First-principles data

Q: What does HSE give for BaFeN3 (space group Cmcm, orthorhombic)?
A: The calculated bandgap energy is 1.66 eV.

Q: What does r²SCAN give for CrNb2Pd9 (space group P4/mmm, tetragonal)?
A: The calculated bandgap energy is 0.00 eV.

Task: estimate the HSE result for Ag5Cl2S4Sb (space group Amm2, orthorhombic).
Answer: calculated bandgap energy 1.81 eV

Task: estimate the r2SCAN+rVV10 result for C6HN2OS4 (space group Fdd2, orthorhombic).
Answer: calculated bandgap energy 0.00 eV

Q: What does HSE give for Ni2SiZr (space group Cmcm, orthorhombic)?
A: The calculated bandgap energy is 0.00 eV.

Q: What does r²SCAN give for HfIrZn2 (space group Pmmn, orthorhombic)?
A: The calculated bandgap energy is 0.00 eV.

Task: estimate the HSE result for Au2Mg3P4Zn2 (space group P-3m1, trigonal).
Answer: calculated bandgap energy 0.00 eV

Q: What does HSE give for CuFe3Na3O8 (space group R-3m, rhombohedral)?
A: The calculated bandgap energy is 0.27 eV.